TiMo$_2$TaSe$_8$ [Pmm2], substitutional Sb impurity at the Mo site (site 2 of 2), 1-in-8 replacement by r2SCAN => density of electronic states g(E) within roughly 0.4 eV on either side of the Fermi level 0.433 states/eV per atom
La2ZnPtO6 [P21/c], (010) surface, 8.6 Å film by HSE06 (remark: doubtful: it includes the strain energy of another functional's geometry) => surface energy per unit area 1.4 J m-2
CV$_2$ [P-3m1], substitutional Bi impurity at the vanadium site, dopant: Bi, 8.33% by HSE06 => density of electronic states g(E) within roughly 0.4 eV on either side of the Fermi level 0.320 states/eV per atom
TiWCoRu$_5$Al$_4$ [Pmm2] by r2SCAN => E$_f$ -0.6 eV atom⁻¹
MgHfPtPd [F-43m], neutral Hf-on-Pt antisite, 32-atom cell by PBEsol => density of electronic states g(E) within roughly 0.4 eV on either side of the Fermi level 0.627 states/eV per atom
NbMo$_5$PtAg [Pmm2], substitutional Au impurity at the Ag site, 1-in-4 replacement by r2SCAN+SOC (remark: doubtful: it includes the strain energy of another functional's geometry) => substitutional energy -1.1 eV
Hf$_3$Ru$_2$Ir [P4/mmm] by PET-OMat-S (machine-learned potential) => Hill shear modulus 75.90 GPa, E$_{VRH}$ 201.6 GPa, elastic stiffness c11 287.9 GPa, elastic stiffness c12 157.2 GPa, elastic stiffness c13 137.3 GPa, elastic stiffness c33 318.0 GPa
HfGa2-type TiAl$_2$, substitutional Ag impurity at the Al site (next to 8 Al and 4 Ti), 1-in-16 replacement by r2SCAN+SOC (remark: doubtful: it includes the strain energy of another functional's geometry) => substitutional energy 0.6 eV
BaMgAgGa [R3m], neutral Mg-on-Ba antisite, 32-atom supercell by r2SCAN => density of electronic states g(E) within roughly 0.4 eV on either side of the Fermi level 0.486 states/eV per atom
Sc$_6$RuP$_2$ [P31m], substitutional Hf impurity at the Sc site (11-fold site), 1-in-18 replacement by PBEsol => density of electronic states g(E) within roughly 0.4 eV on either side of the Fermi level 0.969 states/eV per atom
CaYPt$_2$ [P4/mmm] by vdW-DF-C09 (remark: doubtful: it includes the strain energy of another functional's geometry) => E$_f$ -1.1 eV atom⁻¹
GeBiTe$_3$ [P-31m], 2D form, 2-layer stack by rVV10 => electron affinity χ 4.7 eV